Compound & Symmetry & Case & Theory & C$_Q$(¹⁷O) [MHz] & Voronoi spin population of the atom [electrons] \\
\hline
rutile GeO$_2$ & #136 & Cr$_{Ge}$ defect, charge +1, spin 1/2, about D2h symmetry, nucleus: O with 3 Ge at 1.87 to 1.92 Å, 3.34 Å from the atom with the most spin, mean of 4 alike & r2SCAN on HSE06 geometries & 7.78 & -0.003 \\
θ-Al$_2$O$_3$ & #12 & N$_{O}$–V$_{Al}$ complex, charge -3, spin 1/2, on the Al site with 4 O at a mean 1.77 Å and the O site with 3 Al at a mean 1.83 Å, about Cs symmetry, nucleus: O with 4 Al at 1.80 to 2.03 Å, 2.46 Å from the atom with the most spin, mean of 2 alike & r2SCAN on HSE06 geometries & 1.11 & 0.030 \\
ordered Hf$_{0.5}$Zr$_{0.5}$O$_2$ & #7 & S$_{O}$ defect, polar orthorhombic phase, Hf and Zr in alternate (001) planes, charge -1, spin 1/2, on the O site with 1 Hf and 2 Zr at a mean 2.11 Å, about C1 symmetry, nucleus: O with 2 Zr at 2.13 to 2.14 Å and 2 Hf at 2.15 to 2.20 Å, 2.13 Å from the atom with the most spin & r2SCAN on HSE06 geometries & -1.13 & 0.067 \\
baddeleyite-type HfO$_2$ & - & In$_{Hf}$–Nb$_{Hf}$ complex, charge -1, spin 1/2, about C1 symmetry, nucleus: O with 3 Hf at 2.15 to 2.26 Å and 1 Nb at 2.16 Å, 2.16 Å from the atom with the most spin & r2SCAN on HSE06 geometries & -0.99 & 0.037 \\